Calculated properties

DFT-LDA gives a (110)-oriented Ag<sub>4</sub>ScY surface [P4/mmm, no. 123] (film 10.1 angstroms in thickness) a WF of 4.0 eV. HSE06 hybrid DFT predicts that a (010)-cut slab of NiPt<sub>3</sub>W (~14 Å thick, indexed on the ordered crystal's axes, outermost Pt replaced by Au) has a WF of 5.2 eV. HSE06 hybrid DFT gives a (010)-oriented AsCrPd surface [Pnma, no. 62] (film 3.8 angstroms in thickness) a WF of 4.6 eV. r2SCAN meta-GGA gives a (010)-oriented GeLaRh surface [C2/m, no. 12] (film 8.8 angstroms in thickness) a WF of 3.6 eV.